Simulation summary

Calculations on BaNb4O6 (space group P4/mmm) (r2SCAN structure) with PBEsol yield a Sharvin conductance per unit area through the (001) plane of 0.280 ×10¹⁵ S/m², a Sharvin conductance per unit area through the (100) plane of 0.377 ×10¹⁵ S/m², a Sharvin conductance per unit area through the (110) plane of 0.328 ×10¹⁵ S/m², a Sharvin conductance per unit area through the (101) plane of 0.377 ×10¹⁵ S/m² and a Sharvin conductance per unit area through the (111) plane of 0.348 ×10¹⁵ S/m².

Calculations on hexagonal Au2Nb (space group P6/mmm) with TASK (remark: not checked against measurements; the lattice has imaginary phonons at 295 K in one or more functionals) yield a Sharvin conductance per unit area through the (0001) plane of 0.600 ×10¹⁵ S/m², a Sharvin conductance per unit area through the (10-10) plane of 0.250 ×10¹⁵ S/m², a Sharvin conductance per unit area through the (11-20) plane of 0.255 ×10¹⁵ S/m², a Sharvin conductance per unit area through the (10-11) plane of 0.542 ×10¹⁵ S/m² and a direction-averaged specific Sharvin conductance of 0.420 ×10¹⁵ S/m².

With r2SCAN+SOC, we obtain for Cr3Si-type OsNb3 (r2SCAN structure) a Sharvin conductance per unit area through the (001) plane of 0.620 ×10¹⁵ S/m², a Sharvin conductance per unit area through the (110) plane of 0.675 ×10¹⁵ S/m² and a Sharvin conductance per unit area through the (111) plane of 0.710 ×10¹⁵ S/m².

With LAK, we obtain for hexagonal HfNi2Sb (space group P6_3/mmc) (r2SCAN structure) a Sharvin conductance per unit area through the (0001) plane of 0.318 ×10¹⁵ S/m², a Sharvin conductance per unit area through the (10-10) plane of 0.556 ×10¹⁵ S/m², a Sharvin conductance per unit area through the (11-20) plane of 0.557 ×10¹⁵ S/m² and a Sharvin conductance per unit area through the (10-11) plane of 0.525 ×10¹⁵ S/m².

Calculations on rhombohedral Ir3ScSi7 (space group R-3c) (r2SCAN structure) with LAK (remark: its Fermi surface is small, so slight doping could change this greatly) yield a Sharvin conductance per unit area through the (0001) plane of 0.0198 ×10¹⁵ S/m², a Sharvin conductance per unit area through the (10-10) plane of 0.0248 ×10¹⁵ S/m², a Sharvin conductance per unit area through the (11-20) plane of 0.0247 ×10¹⁵ S/m² and a Sharvin conductance per unit area through the (10-11) plane of 0.0251 ×10¹⁵ S/m².

Calculations on cubic AlLa3C (space group Pm-3m) (r2SCAN structure) with r2SCAN yield a Sharvin conductance per unit area through the (001) plane of 0.236 ×10¹⁵ S/m², a Sharvin conductance per unit area through the (110) plane of 0.233 ×10¹⁵ S/m² and a Sharvin conductance per unit area through the (111) plane of 0.237 ×10¹⁵ S/m².

Calculations on B2 IrAl (space group Pm-3m) with LAK (remark: not checked against measurements) yield a Sharvin conductance per unit area through the (001) plane of 0.292 ×10¹⁵ S/m², a Sharvin conductance per unit area through the (110) plane of 0.282 ×10¹⁵ S/m², a Sharvin conductance per unit area through the (111) plane of 0.282 ×10¹⁵ S/m² and a direction-averaged specific Sharvin conductance of 0.283 ×10¹⁵ S/m².

Calculations on orthorhombic In4RhCa (space group Pmma) (r2SCAN structure, axes b < c < a) with r2SCAN yield a Sharvin conductance per unit area through the (111) plane of 0.292 ×10¹⁵ S/m².

With r2SCAN, we obtain for stumpflite (PtSb) (r2SCAN structure) a Sharvin conductance per unit area through the (0001) plane of 0.722 ×10¹⁵ S/m², a Sharvin conductance per unit area through the (10-10) plane of 0.697 ×10¹⁵ S/m², a Sharvin conductance per unit area through the (11-20) plane of 0.707 ×10¹⁵ S/m² and a Sharvin conductance per unit area through the (10-11) plane of 0.694 ×10¹⁵ S/m².

With HSE06, we obtain for orthorhombic PdLa (space group Cmcm) (remark: not checked against measurements) a Sharvin conductance per unit area through the (111) plane of 0.628 ×10¹⁵ S/m² and a direction-averaged specific Sharvin conductance of 0.581 ×10¹⁵ S/m².

With PBEsol, we obtain for tetragonal Zn12Sc (space group I4/mmm) (r2SCAN structure) a Sharvin conductance per unit area through the (001) plane of 0.599 ×10¹⁵ S/m², a Sharvin conductance per unit area through the (100) plane of 0.400 ×10¹⁵ S/m², a Sharvin conductance per unit area through the (110) plane of 0.418 ×10¹⁵ S/m², a Sharvin conductance per unit area through the (101) plane of 0.557 ×10¹⁵ S/m² and a Sharvin conductance per unit area through the (111) plane of 0.531 ×10¹⁵ S/m².

Calculations on La2InGe2 (space group P4/mbm) (r2SCAN structure) with r2SCAN+SOC yield a Sharvin conductance per unit area through the (001) plane of 0.415 ×10¹⁵ S/m², a Sharvin conductance per unit area through the (100) plane of 0.247 ×10¹⁵ S/m², a Sharvin conductance per unit area through the (110) plane of 0.238 ×10¹⁵ S/m², a Sharvin conductance per unit area through the (101) plane of 0.392 ×10¹⁵ S/m² and a Sharvin conductance per unit area through the (111) plane of 0.371 ×10¹⁵ S/m².

With PBEsol, we obtain for monoclinic AlAu (space group P2_1/m) (remark: not checked against measurements) a Sharvin conductance per unit area through the (001) plane of 0.627 ×10¹⁵ S/m², a Sharvin conductance per unit area through the (100) plane of 0.425 ×10¹⁵ S/m², a Sharvin conductance per unit area through the (010) plane of 0.494 ×10¹⁵ S/m², a Sharvin conductance per unit area through the (110) plane of 0.504 ×10¹⁵ S/m², a Sharvin conductance per unit area through the (101) plane of 0.556 ×10¹⁵ S/m² and a Sharvin conductance per unit area through the (011) plane of 0.547 ×10¹⁵ S/m².

With HSE06, we obtain for Ta3Ge (space group I-4) (r2SCAN structure) a Sharvin conductance per unit area through the (001) plane of 0.168 ×10¹⁵ S/m², a Sharvin conductance per unit area through the (100) plane of 0.208 ×10¹⁵ S/m², a Sharvin conductance per unit area through the (110) plane of 0.208 ×10¹⁵ S/m², a Sharvin conductance per unit area through the (101) plane of 0.178 ×10¹⁵ S/m² and a Sharvin conductance per unit area through the (111) plane of 0.185 ×10¹⁵ S/m².

With r2SCAN, we obtain for MgIr2 (space group P63/mmc) (r2SCAN structure) a Sharvin conductance per unit area through the (0001) plane of 0.614 ×10¹⁵ S/m², a Sharvin conductance per unit area through the (10-10) plane of 0.672 ×10¹⁵ S/m², a Sharvin conductance per unit area through the (11-20) plane of 0.679 ×10¹⁵ S/m² and a Sharvin conductance per unit area through the (10-11) plane of 0.704 ×10¹⁵ S/m².

With r2SCAN, we obtain for A15 PtNb3 (space group Pm-3n) (r2SCAN structure) (remark: the lattice has imaginary phonons at 295 K in one or more functionals) a Sharvin conductance per unit area through the (001) plane of 0.518 ×10¹⁵ S/m², a Sharvin conductance per unit area through the (110) plane of 0.548 ×10¹⁵ S/m² and a Sharvin conductance per unit area through the (111) plane of 0.559 ×10¹⁵ S/m².